Crystal & Symmetry & System & Functional & Remark & Result & lab value \\
\hline
BiSbTe3 & P21/m & -1% biaxial strain in the (001) plane & PBE+D3(BJ) & doubtful: the gap is so narrow that the bands may be inverted & hole mass (harmonic mean over directions) 0.069 m_e & BiSbTe3 (R-3m): hole mass = 0.14 m_e (single crystal, cyclotron mass, p-type metallic sample, Shubnikov-de Haas oscillations) \\
tetragonal PbSrTi2O6 & P4mm & keeping the BaSrTi2O6 lattice & PBE+U & doubtful & hole mass (harmonic mean over directions) 1.536 m_e & - \\
hexagonal Zr3Si3N8 & P-6 & - & DFT (PBEsol) & doubtful & hole mass (harmonic mean over directions) 3.344 m_e & - \\
tetragonal Y2SiWO8 & I-4 & +0.5% axial strain in the [001] direction & DFT (PBEsol) & doubtful & hole mass (harmonic mean over directions) 3.362 m_e & - \\
rhombohedral Sc3GaO6 & R3 & under biaxial strain of +1.5% in the (11-20) plane & vdW-DF & doubtful & hole mass (harmonic mean over directions) 1.462 m_e & - \\
hexagonal ordered GaSe0.25S0.75 & P-6m2 & - & rev-vdW-DF2 & - & hole mass (harmonic mean over directions) 0.314 m_e & - \\
rhombohedral PbZn4Se5 & R3m & - & LAK & - & hole mass (harmonic mean over directions) 0.495 m_e & - \\
monoclinic TiGe3O8 & C2/m & under biaxial strain of +2% in the (010) plane, other dimensions fixed & r²SCAN+rVV10 & - & hole mass (harmonic mean over directions) 1.535 m_e & - \\
sphalerite (zinc sulfide) & - & +1.6% axial strain in the [001] direction & DFT (PBEsol) & - & hole mass (harmonic mean over directions) 0.354 m_e; energy relative to the unstrained cell 0.788 meV/atom; uniaxial stress, positive in tension 0.961 GPa & unstrained ZnS (zincblende, F-43m): hole mass = 0.59 m_e (300 K) \\
orthorhombic Hf2ZrTiO8 & C222 & under biaxial strain of +1% in the (001) plane & DFT (PBEsol) & doubtful & hole mass (harmonic mean over directions) 2.535 m_e & - \\
trigonal HfZr2S3Se3 & P3m1 & -1.5% axial strain in the [11-20] direction & rev-vdW-DF2 & - & hole mass (harmonic mean over directions) 0.277 m_e; energy relative to the unstrained cell 2.094 meV/atom; uniaxial stress, positive in tension -1.840 GPa & - \\
monoclinic YLuSi2O7 & C2 & - & DFT (PBE) & doubtful & hole mass (harmonic mean over directions) 2.551 m_e & - \\
aluminum nitride & - & freestanding sheet & r2SCAN meta-GGA & - & hole mass (harmonic mean over directions) 1.484 m_e & - \\
tetragonal Be3CaO4 & I-42m & - & r²SCAN+rVV10 & doubtful & hole mass (harmonic mean over directions) 4.535 m_e & - \\
titanium dioxide-II & - & - & DFT (PBEsol) & - & hole mass (harmonic mean over directions) 1.515 m_e & TiO2 (anatase, I41/amd): hole mass = 0.8 m_e \\
hexagonal InNbC2 & P63mc & - & RPBE & - & hole mass (harmonic mean over directions) 0.708 m_e & - \\